AgCu$_3$O$_2$ [R$\bar{3}$m], temperature: 900, bands: hse06, carriers: electrons, doping: 19
functional: strained cells' stresses (r2SCAN+U)
AMSET input longitudinal modulus: 102 GPa

Be$_5$Si$_2$N$_6$ [C222], temperature: 300, mass of: Be, mass: 87.6
functional: Boltzmann equation in the hybrid HSE06, with Be's mass set to 87.6
orientationally averaged κ$_{ph}$ at T = 300 K from the BTE with HSE06 force constants and an artificial mass for one element: 48.45 W/mK
κ$_L$ along the highest-κ$_L$ direction with one element's mass modified (BTE, HSE06, 300 K): 50.24 W/mK
lattice thermal conductivity along the least conductive direction at 300 K (BTE, HSE06, atomic mass of one element changed): 45.71 W/mK
κ$_L$,max/κ$_L$,min at 300 K (HSE06 phonon BTE, mass of one element altered): 1.10
mean lattice thermal conductivity κ$_l$ at 300 K from HSE06 Boltzmann transport, with all elements monoisotopic and one assigned a different mass: 48.48 W/mK
mean frequency-normalised phonon broadening at 300 K from HSE06 Boltzmann transport with one element's atomic mass artificially changed: 0.67 %